Task: estimate the r²SCAN result for CsKZnTe2 (I4mm).
Answer: volume 50.4 Å³ per atom

Task: estimate the r²SCANh result for Li5GaO4 (P-42m).
Answer: calculated band gap 5.57 eV

Q: What does r²SCAN+U give for Fe2O3 (C2/c)?
A: The formation energy is -1.63 eV per atom.
When Fe2O3 (R-3c) is measured, the formation enthalpy is -822.16 kJ/mol (298 K).

Task: estimate the r²SCAN+U result for CrRuF6 (R-3).
Answer: net magnetic moment 0.25 μB per atom

Task: estimate the r²SCAN result for potassium tetrafluoroaluminate (P4/mbm).
Answer: formation energy -3.66 eV per atom

Q: What does r²SCAN give for PdSn3 (Cmce)?
A: The formation energy is -0.20 eV per atom.

Task: estimate the HSE06 result for Cs2KAlP2 (Ibam).
Answer: calculated least direct gap 1.73 eV

Task: estimate the r²SCAN result for Tl2SnTeBr2 (P3m1).
Answer: net magnetic moment 0.00 μB per atom

Q: What does r²SCAN give for SrCdSbH (P4/nmm)?
A: The density is 5.74 g/cm³, the energy above competing phases is 15 meV/atom and the cohesive energy is 2.60 eV/atom.

Task: estimate the r²SCAN result for orthorhombic potassium rhodanide.
Answer: density 1.92 g/cm³, energy above competing phases 34 meV/atom and cohesive energy 4.58 eV/atom
When it is measured, the density is 1.886 g/cm³ (orthorhombic).

Task: estimate the r²SCAN+rVV10 result for Ba2RhIrN2 (P4_2/mnm).
Answer: shear modulus 44 GPa and Young's modulus 117 GPa

Task: estimate the r²SCAN+U result for W2MoO6 (P42/mnm).
Answer: density 8.81 g/cm³ and energy above competing phases 8 meV/atom